Simulation summary

bare monoclinic HfO2(-111), surface Hf atom (bonded to 6 O, and to Cl of the adsorbate; 1.3 Å below the adsorbate-free surface's top heavy atom) beside the adsorbed product of the step MoO2Cl2 → MoO2Cl* + Cl*, coverage 0.76 per nm²; r2SCAN+rVV10 (remark: the product may have lower forms); shortest Hf-O bond distance: 2.05 Å; longest Hf–O bond length: 2.18 Å; Hf(surface)-Cl(adsorbate) bond distance: 2.57 Å